gaseous S(OH)⁻, singlet, anion of: hydroxosulfur by ωB97X-D3(BJ) → Hirshfeld charge on the S atom -0.74 e, Hirshfeld charge on the hydroxo ligand -0.26 e
gaseous SOF2⁺, doublet, cation of: thionyl fluoride by ωB97X-D3(BJ) → Hirshfeld charge on the S atom 0.82 e, Hirshfeld charge on the O atom 0.00 e, Hirshfeld charge on each F atom 0.09 e, Hirshfeld spin population on the S atom 0.40, Hirshfeld spin population on the O atom 0.39, Hirshfeld spin population on each F atom 0.10